Formula; Symmetry; Functional; Remark; Formation enthalpy [eV per atom]; lab value
HfPdNi2Si4; Pm; SevenNet-l3i5 (machine-learned potential); -; -0.55; -
CuSbTe; Pmn21; PBEsol; -; -0.01; -
Hf2V7C6; P1; PET-OMAD-S (machine-learned potential); -; -0.56; -
WN; P63/mmc; PET-OMat-S (machine-learned potential); -; -0.11; WN (phase not stated): formation enthalpy -24 kJ/mol
C22H15Cl2O6P; P1; SevenNet-0+D3(BJ) (machine-learned potential); -; -0.33; -
CsNa2SbSe4; I-42m; rSCAN; doubtful: it includes the strain energy of another functional's geometry; -0.94; -
Ru2Sn3Pb; Fmm2; PBEsol; -; -0.07; -
Y2N; P63mc; r2SCAN; -; -1.26; -